First-principles data

Compound & System & Method & Remark & Result \\
\hline
breakdown of CH$_{2}$C(O)O already adsorbed on cobalt (0001) into CH$_{2}$* and CO$_{2}$* & - & RPBE//rev-vdW-DF2 & - & activation barrier from the adsorbed reactant 0.68 eV \\
dissociation of adsorbed NH$_{2}$NH into adsorbed NH$_{2}$N and H on W(110) & - & optB88-vdW//rev-vdW-DF2 & the same calculation in rev-vdW-DF2 missed its lab check & activation barrier from the adsorbed reactant 1.13 eV \\
the reaction Al(N(CH3)2)(Me-amd)* → Al(Me-amd)* + N(CH3)2* on Al/Co-terminated CoAl(110) & Me-amd: N,N'-dimethylacetamidinate & RPBE//rev-vdW-DF2 & - & activation barrier from the adsorbed reactant 0.83 eV \\
dissociation of adsorbed NH$_{2}$N into adsorbed NHN and H on Rh(111) & - & RPBE//rev-vdW-DF2 & - & activation barrier from the adsorbed reactant 1.41 eV \\
SiCl$_{4}$* dissociation to SiCl$_{3}$* and Cl* on Mo/Si-terminated t-MoSi$_{2}$(110) & - & rev-vdW-DF2 & this method missed its lab check; the barrier may be too low, as DFT didn't follow the whole path & activation barrier from the adsorbed reactant 0.29 eV; energy of the transition state relative to the gas-phase reactant -1.53 eV \\
Mo(CO)₅(ads) → Mo(CO)₄(ads) + CO(ads) on Mo(111) & - & rev-vdW-DF2 & this method missed its lab check & activation barrier from the adsorbed reactant 0.13 eV \\
elementary step CHCHCHCHCCH* → CHCHCHCCH* + CH* on θ-CuAl$_{2}$(001) with Al termination & - & r2SCAN+rVV10//rev-vdW-DF2 & the same calculation in rev-vdW-DF2 missed its lab check; the surface itself rearranges & activation barrier from the adsorbed reactant 1.33 eV \\
surface reaction CH$_{3}$CH(CH$_{3}$)CH$_{3}$* → CH$_{3}$CH(CH$_{2}$)CH$_{3}$* + H* on the Al-terminated γ-TiAl(110) surface & - & optB88-vdW//rev-vdW-DF2 & the same calculation in rev-vdW-DF2 missed its lab check & activation barrier from the adsorbed reactant 1.62 eV; energy of the transition state relative to the gas-phase reactant 1.21 eV \\
dissociation of adsorbed CH$_{3}$CH$_{2}$CH$_{2}$C into adsorbed CH$_{2}$CH$_{2}$CH$_{2}$C and H on Ru(0001) & - & r2SCAN+rVV10//rev-vdW-DF2 & the same calculation in rev-vdW-DF2 missed its lab check & activation barrier from the adsorbed reactant 0.62 eV \\
H loss from SiH$_{3}$I* to give SiH$_{2}$I* and H* on Si-terminated C49-TiSi$_{2}$(021) (a axis shortest, b axis longest) & - & RPBE//rev-vdW-DF2 & it probably has a faster way to split; further bonds break past the saddle; the reactant is unbound in this method, so this means little & activation barrier from the adsorbed reactant 0.03 eV \\
reaction Al(CH3CH(CH2)CH3)(Cp)* → Al(Cp)* + CH3CH(CH2)CH3* on Al-terminated RuAl(100) & - & rev-vdW-DF2 & this method missed its lab check; the saddle has no imaginary mode on a rigid slab & activation barrier from the adsorbed reactant 0.74 eV \\
the reaction CH2CHC* → CH2CC* + H* on Ir(211) & - & RPBE//rev-vdW-DF2 & - & activation barrier from the adsorbed reactant 0.43 eV \\
I2_ad → 2 I_ad step on the Si-terminated IrSi(011) slab (bulk cell with b < a < c) & - & r2SCAN+rVV10//rev-vdW-DF2 & the same calculation in rev-vdW-DF2 missed its lab check; the saddle is mainly another motion than the bond's breaking & activation barrier from the adsorbed reactant 0.02 eV; energy of the transition state relative to the gas-phase reactant -1.30 eV \\
the reaction SiHN(C(CH3)(NCH(CH3)2))(CH(CH3)2)* → SiN(C(CH3)(NCH(CH3)2))(CH(CH3)2)* + H* on Ni/Si-terminated NiSi(111) & - & r2SCAN+rVV10//rev-vdW-DF2 & the same calculation in rev-vdW-DF2 missed its lab check; the surface itself rearranges & activation barrier from the adsorbed reactant 0.04 eV \\
loss of one H atom from adsorbed CH$_{3}$NCHCH to the Co/Si-terminated CoSi(100) surface, leaving CH$_{3}$NCHC* and H* & - & rev-vdW-DF2 & this method missed its lab check; the barrier may be too low, as DFT didn't follow the whole path & activation barrier from the adsorbed reactant 0.60 eV \\
decomposition of adsorbed Al(C$_{2}$H$_{5}$)Cl to adsorbed AlCl and adsorbed C$_{2}$H$_{5}$ on Al/Rh-terminated RhAl(110) & - & RPBE//rev-vdW-DF2 & - & activation barrier from the adsorbed reactant 0.70 eV \\
reaction CO* → C* + O* on Si-terminated TaSi$_{2}$(10$\bar{1}$2) & - & r2SCAN+rVV10//rev-vdW-DF2 & the same calculation in rev-vdW-DF2 missed its lab check & activation barrier from the adsorbed reactant 1.12 eV; energy of the transition state relative to the gas-phase reactant -0.38 eV \\
the reaction Al(iPr-amd)* → Al* + iPr-amd* on Cu(111) & iPr-amd: N,N'-diisopropylacetamidinate & optB88-vdW//rev-vdW-DF2 & the same calculation in rev-vdW-DF2 missed its lab check & activation barrier from the adsorbed reactant 1.92 eV \\
dissociation of adsorbed cyclo[CH(CH$_{3}$)CH$_{2}$CH$_{2}$CH$_{2}$CH$_{2}$] into cyclo[C(CH$_{3}$)CH$_{2}$CH$_{2}$CH$_{2}$CH$_{2}$]* and H* on Al/Sc-terminated Al$_{3}$Sc(111) & - & rev-vdW-DF2 & this method missed its lab check & activation barrier from the adsorbed reactant 1.17 eV; energy of the transition state relative to the gas-phase reactant 0.62 eV \\
reaction Ir(EtCp)(cod)* → Ir(cod)* + (EtCp)* on Al/Ir-terminated IrAl(110) & cod: 1,5-cyclooctadiene & RPBE//rev-vdW-DF2 & the saddle is mainly another motion than the bond's breaking; the reactant is unbound in this method, so this means little & activation barrier from the adsorbed reactant 1.48 eV \\
surface decomposition of CH$_{2}$OH* to HCHO* + H* on the Al termination of Al$_{3}$Ti(110) & - & optB88-vdW//rev-vdW-DF2 & the same calculation in rev-vdW-DF2 missed its lab check & activation barrier from the adsorbed reactant 0.63 eV \\
the reaction Mo(NH3)F5* → Mo(NH2)(HF)F4* on Mo/N-terminated β-Mo2N(001) & - & optB88-vdW//rev-vdW-DF2 & the same calculation in rev-vdW-DF2 missed its lab check; a reactant or product has no intact minimum; further bonds break past the saddle & activation barrier from the adsorbed reactant 0.67 eV \\
I transfer from adsorbed SiIOC(CH$_{3}$)(CHC(CH$_{3}$)(O)) to the Si-terminated (011) surface of MnP-type RhSi (lattice constants b < a < c) to form SiOC(CH$_{3}$)(CHC(CH$_{3}$)(O))* and I* & - & RPBE//rev-vdW-DF2 & - & activation barrier from the adsorbed reactant 0.81 eV \\
surface reaction AlH$_{2}$(N(CH$_{3}$)$_{3}$)(ads) → AlH$_{2}$(ads) + N(CH$_{3}$)$_{3}$(ads) on Al$_{3}$Ta(110) with Al termination & - & optB88-vdW//rev-vdW-DF2 & the same calculation in rev-vdW-DF2 missed its lab check & activation barrier from the adsorbed reactant 0.62 eV \\